Task: estimate the r²SCAN ΔSCF on r²SCAN+rVV10 geometries result for a surface Ru atom (bonded to 9 Ru, and to Br of the adsorbate; level with the adsorbate-free surface's top heavy atom; one of 4 alike) beside intact adsorbed HfBr4 on pristine ruthenium (0001) substrate (θ = 0.99 nm⁻²) (remark: its lab check passed, but had no case like this).
Answer: Ru 3d5/2 binding energy (referenced to the Fermi level, calibrated to one measured line) 279.61 eV, Ru 3d5/2 relative binding energy (substrate line set to zero) -0.39 eV, initial-state component of the Ru 3d5/2 binding energy shift with respect to the substrate line -0.32 eV and ΔBE_final(Ru 3d5/2) vs. substrate peak -0.07 eV

Q: What does r²SCAN ΔSCF on r²SCAN+rVV10 geometries give for a surface Ru atom (bonded to 6 Al and 4 Ru, and to O of the adsorbate; level with the adsorbate-free surface's top heavy atom) beside intact adsorbed Si(OEt)4 on bare RuAl(110) surface (θ = 1.00 nm⁻²) (remark: its lab check passed, but had no case like this; its calibration, in a metal, may not carry over; at best metastable, as a reacted form is lower)?
A: The Ru 3d5/2 binding energy (referenced to the Fermi level, calibrated to one measured line) is 278.71 eV.